Computed values

crystal, space group, case, functional, calculated Eg [eV]
Mo2VS3Se3, "Cm, #8", -, SCAN+rVV10, 0.00
Ti2Co, -, "(001)-oriented slab, ~10 Å slab cut parallel to {100} of the cubic parent structure, with V occupying the outermost Ti sites", WC, 0.00
KTlHgSnTe4, "I222, #23", -, GW (G₀W₀@HSE06), 1.73
SrMg2Cu2Sn2, "R-3m, #166", -, r2SCAN meta-GGA, 0.00